Calculated properties

[r2SCAN] Ca3Ag3SiP2 in P-62m, No. 189: r2SCAN λ⟨ω²⟩ with spin-orbit correction where applied = 86 meV², logarithmically averaged phonon energy ħω_log = 13.6 meV
[G₀W₀@r2SCAN] Ba2RhAu in P63/mmc, No. 194, start: r²SCAN: inelastic lifetime τ of 2 eV electrons in the G0W0 approximation = 3.06 fs, mean free path for inelastic scattering of 2 eV electrons at the G0W0 level = 0.9 nm, hot-hole lifetime at 2 eV (G0W0) = 2.4 fs, inelastic scattering length of holes at 2 eV in the G0W0 approximation = 0.3 nm, mean free path for inelastic scattering of 5 eV electrons at the G0W0 level = 0.4 nm